Calculated properties

Sc3TiN4 (Cmmm)
functional: r2SCAN
resistivity at 300 K of a square wire 8 nm wide in r2SCAN, with any correction for spin-orbit coupling: 26.8 μΩ cm
Drude lifetime of the electrons at 300 K in r2SCAN, with any correction for spin-orbit coupling: 15.1 fs
phonon-limited resistivity at 77 K by Ziman's formula in r2SCAN, with any correction for spin-orbit coupling: 0.71 μΩ cm
plasma energy in r2SCAN, with any correction for spin-orbit coupling: 4.69 eV
rise of the phonon-limited resistivity with temperature at 300 K in r2SCAN, with any correction for spin-orbit coupling: 0.495 % per K
ratio of the highest to the lowest resistivity by direction in r2SCAN, with any correction for spin-orbit coupling: 1.18

monoclinic Zr₂CO (C2/c)
functional: r2SCAN
resistivity at 300 K of a square wire 8 nm wide in r2SCAN, with any correction for spin-orbit coupling: 26.8 μΩ cm
Drude lifetime of the electrons at 300 K in r2SCAN, with any correction for spin-orbit coupling: 8.1 fs
phonon-limited resistivity at 77 K by Ziman's formula in r2SCAN, with any correction for spin-orbit coupling: 2.06 μΩ cm
plasma energy in r2SCAN, with any correction for spin-orbit coupling: 4.98 eV
rise of the phonon-limited resistivity with temperature at 300 K in r2SCAN, with any correction for spin-orbit coupling: 0.429 % per K
ratio of the highest to the lowest resistivity by direction in r2SCAN, with any correction for spin-orbit coupling: 3.34